Calculated properties

Formula & Space group & Case & Method & Remark & Result \\
\hline
orthorhombic K2PtI3Br & Amm2 & - & r2SCAN & - & lattice constant a 4.564 Å; lattice constant b 10.66 Å; lattice constant c 11.55 Å; density 4.338 g/cm³; mean distance to the nearest neighbour 2.807 Å \\
cubic Cs2NaGaBr6 (cesium sodium gallium bromide) & Fm-3m & - & WC & - & calculated smallest direct gap 1.470 eV \\
CaMg2As2O8 & R-3 & - & PBEsol & - & volume 11.6 Å³/atom \\
monoclinic In5GaAs2Sb4 & Cm & +1% biaxial strain in the (010) plane & r2SCAN & - & calculated band gap 0.00 eV \\
monoclinic Li-Mg-Ir-Zn compound Li3MgIr4Zn4 & Cm & - & PBEsol & - & density of states within about 0.4 eV of the Fermi level 0.628 states/eV per atom \\
orthorhombic AgNCO & Cmcm & at 4 GPa & HSE06+D3 & - & volume 13.5 Å³/atom \\
Ru2NiSn & P4/mmm & - & r2SCAN & - & density of states within about 0.2 eV of the Fermi level 0.691 states/eV per atom; mean Fermi velocity 3.477 10⁵ m/s; shear modulus (Hill average) 111.6 GPa; Young's modulus (Hill average) 288.0 GPa; elastic constant C11 413.8 GPa; elastic constant C12 79.83 GPa \\
monoclinic YVOSe2 & C2/m & spins alternating (001) planes & r2SCAN & - & density of states within about 0.2 eV of the Fermi level 0.514 states/eV per atom; largest spin moment on one atom 1.893 μB \\
C2I4O2Pt2 & C2/c & at 2 GPa & rVV10 & doubtful & electron effective mass 1.38 m_e \\
LiTiPt2 & P4/mmm & - & LDA & - & density of states within about 0.2 eV of the Fermi level 0.564 states/eV per atom; mean Fermi velocity 4.101 10⁵ m/s \\
CoLa2C2 & I4/mmm & - & MACE-MPA-0 (machine-learned potential) & - & elastic constant C44 16.88 GPa; Poisson's ratio (Hill average) 0.345; longitudinal speed of sound in a polycrystal 4.491 km/s; transverse speed of sound in a polycrystal 2.183 km/s; elastic Debye temperature 275.5 K \\
C14H24Ge2 & C2/m & - & GW (G0W0 from r2SCAN) & - & calculated band gap 7.44 eV \\